Simulation summary

When CuHg4 (Im-3m) is calculated with anisotropic Eliashberg theory in PBEsol, the superconducting temperature by anisotropic Eliashberg theory is 2.6 K.
When Ag<sub>3</sub>Pd (I4/mmm) is calculated with anisotropic Eliashberg theory in PBEsol, the superconducting temperature by anisotropic Eliashberg theory is 0.0 K.
We ran anisotropic Eliashberg theory in PBEsol on Pd<sub>2</sub>Tc<sub>3</sub>Li (P-6m2) and found that its superconducting temperature by anisotropic Eliashberg theory is 10.6 K.
We ran anisotropic Eliashberg theory in PBEsol on Rh<sub>6</sub>YLaH<sub>2</sub> (Fm-3m) and found that its superconducting temperature by anisotropic Eliashberg theory is 1.0 K.
We ran anisotropic Eliashberg theory in PBEsol on Au<sub>3</sub>Lu (I4/mmm) and found that its superconducting temperature by anisotropic Eliashberg theory is 0.0 K.
We ran anisotropic Eliashberg theory in PBEsol on BiPtTe (P3m1) and found that its superconducting temperature by anisotropic Eliashberg theory is 1.0 K. Measurements on BiPtTe (pyrite type) find a superconducting temperature of 1.15 K.
When HgSrRa (I4mm) is calculated with anisotropic Eliashberg theory in PBEsol, the superconducting temperature by anisotropic Eliashberg theory is 0.1 K.
We ran anisotropic Eliashberg theory in PBEsol on L12 Rh<sub>3</sub>Sc and found that its superconducting temperature by anisotropic Eliashberg theory is 0.6 K.
We ran anisotropic Eliashberg theory in PBEsol on RhNiH<sub>2</sub> (R-3m) and found that its superconducting temperature by anisotropic Eliashberg theory is 0.3 K.
When Bi<sub>2</sub>SrRa<sub>3</sub> (Immm) is calculated with anisotropic Eliashberg theory in PBEsol, the superconducting temperature by anisotropic Eliashberg theory is 0.4 K.
When Ir<sub>3</sub>Li (Imm2) is calculated with anisotropic Eliashberg theory in PBEsol, the superconducting temperature by anisotropic Eliashberg theory is 0.7 K.
When IrAc<sub>3</sub> (C2/m) is calculated with anisotropic Eliashberg theory in PBEsol, the superconducting temperature by anisotropic Eliashberg theory is 1.0 K.
When GaLa<sub>3</sub>Br<sub>3</sub> (Pm-3m) is calculated with anisotropic Eliashberg theory in PBEsol, the superconducting temperature by anisotropic Eliashberg theory is 0.0 K.
When Sn<sub>2</sub>MoNb<sub>4</sub>Ti (P-4m2) is calculated with anisotropic Eliashberg theory in PBEsol, the superconducting temperature by anisotropic Eliashberg theory is 19.9 K.
We ran anisotropic Eliashberg theory in PBEsol on AuYb (Pm-3m) and found that its superconducting temperature by anisotropic Eliashberg theory is 0.0 K.
We ran anisotropic Eliashberg theory in PBEsol on YThH6 (Pm-3) and found that its superconducting temperature by anisotropic Eliashberg theory is 0.2 K.
When NbTi<sub>4</sub>C<sub>4</sub>N (R-3m) is calculated with anisotropic Eliashberg theory in PBEsol, the superconducting temperature by anisotropic Eliashberg theory is 1.3 K.
When SnGaSr<sub>2</sub> (Amm2) is calculated with anisotropic Eliashberg theory in PBEsol, the superconducting temperature by anisotropic Eliashberg theory is 0.0 K.
We ran anisotropic Eliashberg theory in PBEsol on Tl<sub>2</sub>LaSr (Fm-3m) and found that its superconducting temperature by anisotropic Eliashberg theory is 2.4 K.
We ran anisotropic Eliashberg theory in PBEsol on BaPdHg (P63/mmc) and found that its superconducting temperature by anisotropic Eliashberg theory is 0.0 K.
When Lu2RuHg (P4/mmm) is calculated with anisotropic Eliashberg theory in PBEsol, the superconducting temperature by anisotropic Eliashberg theory is 0.0 K.
We ran anisotropic Eliashberg theory in PBEsol on AlZr<sub>3</sub>H (Pm-3m) and found that its superconducting temperature by anisotropic Eliashberg theory is 2.2 K.
We ran anisotropic Eliashberg theory in PBEsol on SrRu2Si2 (I4/mmm) and found that its superconducting temperature by anisotropic Eliashberg theory is 0.0 K.
We ran anisotropic Eliashberg theory in PBEsol on CaHg2 (P6/mmm) and found that its superconducting temperature by anisotropic Eliashberg theory is 0.6 K.
When SrIr2SiP (I4mm) is calculated with anisotropic Eliashberg theory in PBEsol, the superconducting temperature by anisotropic Eliashberg theory is 0.0 K.
We ran anisotropic Eliashberg theory in PBEsol on Pb<sub>2</sub>Pd<sub>3</sub>Se<sub>2</sub> (R-3m) and found that its superconducting temperature by anisotropic Eliashberg theory is 2.0 K.
We ran anisotropic Eliashberg theory in PBEsol on AgLi<sub>2</sub>Si<sub>2</sub> (I4<sub>1</sub>/amd) and found that its superconducting temperature by anisotropic Eliashberg theory is 0.0 K.
We ran anisotropic Eliashberg theory in PBEsol on PbIn<sub>3</sub> (R-3m) and found that its superconducting temperature by anisotropic Eliashberg theory is 4.4 K.
We ran anisotropic Eliashberg theory in PBEsol on LaBe2Al (R3m) and found that its superconducting temperature by anisotropic Eliashberg theory is 0.3 K.
We ran anisotropic Eliashberg theory in PBEsol on ThLa<sub>2</sub> (R-3m) and found that its superconducting temperature by anisotropic Eliashberg theory is 4.2 K.
We ran anisotropic Eliashberg theory in PBEsol on NbZrC<sub>2</sub> (P6<sub>3</sub>/mmc) and found that its superconducting temperature by anisotropic Eliashberg theory is 27.5 K.
When PtBaGe<sub>2</sub> (Cmcm) is calculated with anisotropic Eliashberg theory in PBEsol, the superconducting temperature by anisotropic Eliashberg theory is 2.2 K.